When As3 Pd4 Sb1 Sr2 in P-4m2, no. 115 is calculated with PET-MAD-S 1.6 (machine-learned potential), the elastic stiffness coefficient c<sub>44</sub> is 32.34 GPa, the Poisson's ratio (Voigt–Reuss–Hill average) is 0.359, the isotropic aggregate V<sub>P</sub> is 4.089 km/s, the transverse wave speed c<sub>T</sub> in a polycrystalline solid is 1.919 km/s and the elastic Debye temperature θ<sub>D</sub> is 234.2 K.
We ran PET-MAD-S 1.6 (machine-learned potential) on Al1 As4 Ga2 In1 in P-42m, no. 111 and found that its elastic stiffness coefficient c<sub>44</sub> is 46.13 GPa, its Poisson's ratio (Voigt–Reuss–Hill average) is 0.260, its hardness (Vickers, empirical estimate) is 5.372 GPa, its isotropic aggregate V<sub>P</sub> is 4.691 km/s, its transverse wave speed c<sub>T</sub> in a polycrystalline solid is 2.671 km/s and its elastic Debye temperature θ<sub>D</sub> is 305.6 K.
When Ag2 Al4 Co1 Pt1 in P4mm, no. 99 is calculated with DFT (PBEsol), the elastic stiffness coefficient c<sub>44</sub> is 56.70 GPa, the Poisson's ratio (Voigt–Reuss–Hill average) is 0.363, the isotropic aggregate V<sub>P</sub> is 4.818 km/s, the transverse wave speed c<sub>T</sub> in a polycrystalline solid is 2.237 km/s and the elastic Debye temperature θ<sub>D</sub> is 308.4 K.
When Zr2PdNi3Al2 in P3m1 is calculated with EAM (force field), the elastic stiffness coefficient c<sub>44</sub> is 29.27 GPa, the Poisson's ratio (Voigt–Reuss–Hill average) is 0.419, the isotropic aggregate V<sub>P</sub> is 4.603 km/s, the transverse wave speed c<sub>T</sub> in a polycrystalline solid is 1.715 km/s and the elastic Debye temperature θ<sub>D</sub> is 229.0 K.
When Cd1 Pt6 Ti1 in P4/mmm, no. 123 is calculated with PET-OMat-S (machine-learned potential), the elastic stiffness coefficient c<sub>44</sub> is 91.48 GPa, the Poisson's ratio (Voigt–Reuss–Hill average) is 0.332, the isotropic aggregate V<sub>P</sub> is 4.167 km/s, the transverse wave speed c<sub>T</sub> in a polycrystalline solid is 2.092 km/s and the elastic Debye temperature θ<sub>D</sub> is 278.1 K.
We ran SevenNet-0 (machine-learned potential) on CoAuSn6 in R-3 and found that its elastic stiffness coefficient c<sub>44</sub> is 9.89 GPa, its Poisson's ratio (Voigt–Reuss–Hill average) is 0.429, its isotropic aggregate V<sub>P</sub> is 3.024 km/s, its transverse wave speed c<sub>T</sub> in a polycrystalline solid is 1.066 km/s and its elastic Debye temperature θ<sub>D</sub> is 123.5 K.
When Co4 Ge4 Pt3 in P3m1, no. 156 is calculated with PET-OMat-S (machine-learned potential), the elastic stiffness coefficient c<sub>44</sub> is 29.20 GPa, the Poisson's ratio (Voigt–Reuss–Hill average) is 0.389, the isotropic aggregate V<sub>P</sub> is 4.117 km/s, the transverse wave speed c<sub>T</sub> in a polycrystalline solid is 1.756 km/s and the elastic Debye temperature θ<sub>D</sub> is 243.8 K.
When Li1 Lu1 Sn2 in P4/nmm, no. 129 is calculated with PET-OMAD-S (machine-learned potential), the elastic stiffness coefficient c<sub>44</sub> is 32.59 GPa, the Poisson's ratio (Voigt–Reuss–Hill average) is 0.277, the isotropic aggregate V<sub>P</sub> is 3.354 km/s, the transverse wave speed c<sub>T</sub> in a polycrystalline solid is 1.862 km/s and the elastic Debye temperature θ<sub>D</sub> is 219.6 K.
We ran PET-OMAD-S (machine-learned potential) on As1 Ga2 In3 Sb4 in R3m, no. 160 and found that its elastic stiffness coefficient c<sub>44</sub> is 19.49 GPa, its Poisson's ratio (Voigt–Reuss–Hill average) is 0.287, its hardness (Vickers, empirical estimate) is 3.365 GPa, its isotropic aggregate V<sub>P</sub> is 3.640 km/s, its transverse wave speed c<sub>T</sub> in a polycrystalline solid is 1.990 km/s and its elastic Debye temperature θ<sub>D</sub> is 210.6 K.
We ran SevenNet-0 (machine-learned potential) on C1 Cu1 N1 Se1 in P6<sub>3</sub>mc, no. 186 and found that its elastic stiffness coefficient c<sub>44</sub> is 5.89 GPa, its Poisson's ratio (Voigt–Reuss–Hill average) is 0.384, its isotropic aggregate V<sub>P</sub> is 3.499 km/s, its transverse wave speed c<sub>T</sub> in a polycrystalline solid is 1.519 km/s and its elastic Debye temperature θ<sub>D</sub> is 188.7 K.
We ran MACE-MPA-0 (machine-learned potential) on Au6 Mg1 Pt1 in I4/mmm, no. 139 and found that its elastic stiffness coefficient c<sub>44</sub> is 34.85 GPa, its Poisson's ratio (Voigt–Reuss–Hill average) is 0.398, its isotropic aggregate V<sub>P</sub> is 3.188 km/s, its transverse wave speed c<sub>T</sub> in a polycrystalline solid is 1.314 km/s and its elastic Debye temperature θ<sub>D</sub> is 170.2 K.
We ran MACE-MPA-0 (machine-learned potential) on Cd5SSeTe3 in R3m and found that its elastic stiffness coefficient c<sub>44</sub> is 10.55 GPa, its Poisson's ratio (Voigt–Reuss–Hill average) is 0.343, its isotropic aggregate V<sub>P</sub> is 3.198 km/s, its transverse wave speed c<sub>T</sub> in a polycrystalline solid is 1.562 km/s and its elastic Debye temperature θ<sub>D</sub> is 162.4 K.